{"compound": "trisilylamine adsorbed on fluorinated monoclinic HfO2(001), with 7.6 bridging F per nm²", "system": "coverage 0.95 per nm², intact", "method": "r2SCAN+rVV10", "remark": "one of several forms of this termination; the surface is metastable, as it has a lower form; at best metastable, as a reacted form is lower in r2SCAN+rVV10", "length of the shortest adsorbate-to-surface H-Hf bond [Å]": 2.24, "maximum adsorption-induced Si–H bond length change [Å]": 0.035, "maximum adsorption-induced Si–N bond length change [Å]": 0.017}
{"compound": "gas-phase ion-pair formation e⁻ + GaCl(OEt) → GaCl⁻ + OEt⁺ (rearranged) + e⁻", "method": "PBE0-D3(BJ)//ωB97X-D3(BJ)", "remark": "not checked against measurements", "E_th (thermochemical, 0 K) [eV]": 7.52}
{"compound": "transition state of the gas-phase oxidative addition Ru(C2H5)Cp(CO) + CH3OH → RuH(C2H5)(CH3O)Cp(CO)", "system": "singlet PES", "method": "ωB97X-D3(BJ)", "magnitude of the imaginary vibrational frequency [cm^-1]": 964, "q_Hirshfeld (first reactant fragment) [e]": 0.21}
{"compound": "isolated neutral Ag–Pt atom pair", "system": "lowest state identified, negative values mean the platinum end is negative", "method": "scalar-relativistic r2SCAN", "dipole moment at a separation of 0.9 Å [D]": 0.64, "dipole moment at a separation of 1 Å [D]": 1.92, "dipole moment at a separation of 1.1 Å [D]": -0.86, "dipole moment at a separation of 1.2 Å [D]": 0.94, "dipole moment at a separation of 1.3 Å [D]": 1.06, "dipole moment at a separation of 1.4 Å [D]": 0.60}
{"compound": "gas-phase reaction RuHF5 → RuF4 + HF", "method": "ωB97M-V//PBE0-D3(BJ)", "remark": "not checked against measurements; a species has a lower, rearranged form", "enthalpy of reaction at 298 K [kJ/mol]": -240.1, "reaction Gibbs energy, Δ_rG, at T = 298 K and p = 1 bar [kJ/mol]": -281, "reaction Gibbs energy, Δ_rG, at T = 500 K and p = 1 bar [kJ/mol]": -309, "reaction Gibbs energy, Δ_rG, at T = 700 K and p = 1 bar [kJ/mol]": -336}
{"compound": "substitutional N at a top-layer Si site of the Si-terminated PtSi(011) surface", "system": "unit cell with b < a < c, N leaves the site during geometry optimization", "method": "RPBE on rescaled rev-vdW-DF2 geometries", "remark": "the same calculation in rev-vdW-DF2 missed its lab check on pure metals", "substitution energy of N for Si (N referenced to gas-phase NH3 minus 3/2 H2, Si to solid Si) [eV]": 2.97}
{"compound": "reaction [CH3][N]1[SiH]2[N]([CH3])[C]12[CH3]* → cyclo[C(CH3)(NCH3)N(CH3)SiH]* on Ir(111)", "method": "optB88-vdW//rev-vdW-DF2", "remark": "the same calculation in rev-vdW-DF2 missed its lab check; a pose with a barely broken bond is lower; it probably has a faster way to split; further bonds break past the saddle; the top lies below the separated reactants or products", "activation energy from the adsorbed reactant [eV]": 0.40}
{"compound": "rutile TiO2", "space_group": "P42/mnm", "system": "vacancy of Ti next to interstitial H, charge -3", "method": "r2SCAN", "remark": "such values missed their lab check", "O 1s binding energy shift relative to defect-free bulk in the initial-state approximation (single atom 1.5 Å from the defect centre) [eV]": 0.17, "oxygen 1s initial-state core-level shift (CLS) in binding energy with respect to the pristine crystal, for the one atom with the lower value among 2 inequivalent types 2.1 Å from the center of the defect [eV]": -0.32, "mean O 1s BE shift vs. defect-free bulk in the initial-state approximation (2 atoms 2.1 Å from the defect centre, higher-valued of 2 groups at this distance) [eV]": -0.12, "O 1s binding energy shift relative to defect-free bulk in the initial-state approximation (single atom 2.3 Å from the defect centre) [eV]": -0.24, "O 1s binding energy shift relative to defect-free bulk in the initial-state approximation (single atom 2.7 Å from the defect centre) [eV]": -0.33, "initial-state O 1s BE shift vs. the perfect crystal (avg. of 2 atoms, 3.1 Å from defect center) [eV]": 0.06}